DFT results

Calculations on PbAuCl2F [Cmme, #67] with HSE06 yield a magnetization M of 0.00 μB/atom.